baddeleyite-type hafnium dioxide, point defect Hg_{Hf}, charge -1, spin 1/2, about C1 symmetry, nucleus: O with 3 Hf at 2.13 to 2.20 Å and 1 Hg at 2.36 Å, 2.66 Å from the atom with the most spin; r2SCAN on HSE06 geometries (remark: in a test radical the isotropic part was over 25% off the all-electron value); ¹⁷O hyperfine coupling (A_xx + A_yy + A_zz)/3: -21.8 MHz; axial component of the ¹⁷O hyperfine tensor, (A∥ − A_iso)/2: -14.7 MHz
baddeleyite (zirconium oxide), Sc_{Zr}-La_{Zr}, charge -1, spin 1/2, about C1 symmetry, nucleus: O with 1 O at 2.12 Å, 3 Zr at 2.18 to 2.21 Å and 1 Sc at 2.66 Å, 2.12 Å from the atom with the most spin; r2SCAN on HSE06 geometries (remark: this charge is never the stable one; in a test radical the isotropic part was over 25% off the all-electron value); ¹⁷O hyperfine coupling (A_xx + A_yy + A_zz)/3: -97.3 MHz; axial component of the ¹⁷O hyperfine tensor, (A∥ − A_iso)/2: -73.6 MHz
α-aluminium oxide, Zn_{Al}-Si_{Al}, charge +1, spin 1/2, about C1 symmetry, nucleus: O with 3 Al at 1.87 to 1.94 Å and 1 Zn at 2.06 Å, 2.56 Å from the atom with the most spin; PBEsol on HSE06 geometries; ¹⁷O hyperfine coupling (A_xx + A_yy + A_zz)/3: -17.7 MHz; axial component of the ¹⁷O hyperfine tensor, (A∥ − A_iso)/2: -26.3 MHz; eQV_zz/h at the ¹⁷O nucleus: -3.00 MHz; Voronoi spin population of the atom: 0.163 electrons